First-principles data

LAK on r2SCAN geometries run on a-InGaZnO4 (cooling rate 3 K/ps), O atom (bonded to 1 In and 2 Ga at 1.83 to 2.35 Å), defect-free, quenched sample 4 (remark: such values missed their lab check; a learned potential made the glass) finished: C_Q(¹⁷O) = 5.27 MHz